Ta (No. 229), substitutional Sc on the Ta site at the maximum of the generalized stacking fault energy (GSFE) curve for 1/2[1-11] slip on the (110) plane by r2SCAN → Bader charge of Sc at the site nearest the fault plane 1.32 e, shortest interatomic distance from Sc at the site adjacent to the fault plane (closest site) 2.917 Å, net atomic charge of Sc from Bader analysis, far from the fault 1.35 e, nearest-neighbor distance of Sc far from the fault 2.93 Å, relaxation volume Ω_rel in the bulk-like region distant from the fault 3.6 Å3
bixbyite Sc₂O₃, Vac_Sc-Hᵢ, Sc site (6 × O, 2.08–2.16 Å), q = -2 by r2SCAN → Bader atomic charge at a single Sc site (distance to defect centre: 3.2 Å) 2.08 e, average partial charge from Bader analysis of 2 scandium atoms 3.3 Å away from the defect center 2.06 e, average partial charge from Bader analysis of 2 scandium atoms 3.5 Å away from the defect center 2.06 e, Bader atomic charge at a single O site (distance to defect centre: 3.7 Å) -1.39 e, average partial charge from Bader analysis of 2 scandium atoms 3.7 Å away from the defect center 2.06 e
one Sc atom on suspended single-layer 1H-WSe₂ containing one W vacancy, adatom site after deposition from below by r2SCAN+rVV10 → Bader charge of Sc 1.63 e, site-projected moment of Sc (Hirshfeld scheme) 0.07 μ_B, total magnetic moment 3 μ_B, nearest-neighbour Sc–Se distance 2.44 Å
Sc interstitial in a-Si₃N₄, in the +2 charge state, mean over the most stable site of each cell by r2SCAN (remark: a learned potential made the glass; the guest binds to a flaw of the glass in some cells; an electronic state is unsure) → Bader charge of Sc 1.81 e, total magnetic moment 1 μ_B
RuAl (No. 221), Sc substituting for Al at the (112) antiphase boundary, shift vector 1/2[11-1], laterally offset from the ideal fault structure by r2SCAN → Bader charge of Sc at the site nearest the fault plane 1.42 e, shortest interatomic distance from Sc at the site adjacent to the fault plane (closest site) 2.575 Å, net atomic charge of Sc from Bader analysis, far from the fault 1.51 e, nearest-neighbor distance of Sc far from the fault 2.649 Å, relaxation volume Ω_rel in the bulk-like region distant from the fault 6.3 Å3
single Sc atom on free-standing ML 1H-NbS₂ with one empty S column, at the site where it adsorbs by rev-vdW-DF2 → Bader charge of Sc 1.36 e, site-projected moment of Sc (Hirshfeld scheme) 0.00 μ_B, total magnetic moment 0 μ_B, nearest-neighbour Sc–S distance 2.40 Å, nearest-neighbour Sc–Nb distance 2.89 Å
Ir (No. 225), substitutional Sc on the Ir site at the maximum of the generalized stacking fault energy (GSFE) curve for 1/6[11-2] slip on the (111) plane by r2SCAN → Bader charge of Sc at the site nearest the fault plane 1.61 e, shortest interatomic distance from Sc at the site adjacent to the fault plane (closest site) 2.692 Å, net atomic charge of Sc from Bader analysis, far from the fault 1.60 e, nearest-neighbor distance of Sc far from the fault 2.727 Å, relaxation volume Ω_rel in the bulk-like region distant from the fault 3.0 Å3